monoclinic P1 Pd3 Pt1 (C2/m), +1% equibiaxial strain in (001)
functional: PET-MAD-S 1.6 (machine-learned potential)
atomic volume: 15.4 Å3/atom

cubic In1 Ru2 Ta1 (Fm-3m), sheared by +4.5% between the [110] and [001] axes
functional: LDA
remark: doubtful: the average over energy may be far from the value at the Fermi level itself, and can even change the other way
density of electronic states g(E) within roughly 0.2 eV on either side of the Fermi level: 0.129 states/eV per atom